- a-InGaZnO4 cooled at a rate of 3 × 10¹² K/s, O atom (bonded to 1 In, 1 Ga and 1 Zn; 3.16 Å from the defect) at an O vacancy (charge 0; the missing O was bonded to 3 In and 1 Zn; nearest metals In at 1.4 Å, In at 2.0 Å, In at 2.7 Å, Zn at 2.7 Å and Ga at 3.1 Å): DFT (r2SCAN) (remark: not checked against measurements; a learned potential made the glass; it may ionize in a larger cell; with the core hole its sign may differ) initial-state ΔBE(O 1s) vs. the O mean in the defect-free film -0.16 eV, ΔEB(O 1s, initial state) with respect to the same site in the defect-free cell -0.01 eV